Computed values

## MnSiSb₂ (No. 156), (11-20) surface, 4.0 Å film
DFT-LDA results
highest spin magnetic moment among all atomic sites: 4.700 μB

## tetragonal perovskite lead(II) titanate, In substituting for Pb, 25% In
DFT (PBE) results
remark: doubtful
highest spin magnetic moment among all atomic sites: 0.167 μB

## MnVSr₃O₈ (No. 160)
DFT (PBE) results
highest spin magnetic moment among all atomic sites: 1.377 μB

## SnHfO₄ (No. 8), neutral Sn vacancy (site 2 of 2), 36-atom cell
DFT (PBEsol) results
highest spin magnetic moment among all atomic sites: 0.873 μB

## TiBrCl (No. 129), (100) surface, 4.6 Å film
DFT (PBEsol) results
highest spin magnetic moment among all atomic sites: 1.649 μB

## SrCoO2 (P3121)
DFT-LDA results
highest spin magnetic moment among all atomic sites: 2.112 μB

## ZnAgCeAs₂ (No. 156)
DFT (PBE) results
highest spin magnetic moment among all atomic sites: 0.896 μB

## CrCoS₂Br₂ (No. 25)
HSE03 results
highest spin magnetic moment among all atomic sites: 2.807 μB